DFT-r2SCAN run on interstitial O in amorphous InGaZnO4, charge -1, with O bonded to Ga at 1.93 Å, Ga at 2.01 Å, In at 2.13 Å (remark: a learned potential made the glass) finished: Bader effective charge of that O = -1.00 e